DFT results

| Crystal | Case | Method | Remark | Quadrupole coupling eQVzz/h of ⁶⁹Ga [MHz] | Net spin on the atom (in its Voronoi cell) [electrons] |
|---|---|---|---|---|---|
| gallium(III) nitride | point defect Pt_Ga, charge +1, spin 1, about Cs symmetry, nucleus: Ga with 4 N at 1.94 to 1.95 Å, 3.28 Å from the atom with the most spin, mean of 2 alike | r²SCAN on HSE06 geometries | the ground state is unsure | 5.64 | 0.006 |
| monoclinic gallia | V_Ga–In_Ga, charge -1, spin 1, on the Ga site with 4 O at a mean 1.84 Å and the Ga site with 6 O at a mean 2.00 Å, about Cs symmetry, nucleus: Ga with 6 O at 1.97 to 2.00 Å, part of the defect, 3.78 Å from the atom with the most spin | DD-PBE0 on HSE06 geometries | - | 11.0 | -0.001 |